{"formula": "bare Cu(100) surface", "case": "ordered monolayer of the carboxylic acid C3H6O2 (R-COOH → RCOO* + ½ H2, R = ethyl)", "xc": "optB88-vdW on rev-vdW-DF2 geometries", "remark": "this kind of calculation missed its lab check", "packing density with the lowest energy per molecule among 3.94, 4.51 and 5.26 [molecules/nm²]": 5.26}
{"formula": "bare (-111)-oriented monoclinic HfO2 surface", "case": "ordered monolayer of the amine C6H7N (R-NH2 → RNH2*, R = phenyl)", "xc": "BEEF-vdW on rev-vdW-DF2 geometries", "remark": "this kind of calculation missed its lab check; at one density or more, protons moved, so the layer isn't quite the equation's product", "energetically most favourable coverage on a per-molecule basis, of 2.29 and 4.58 [molecules/nm²]": 2.29}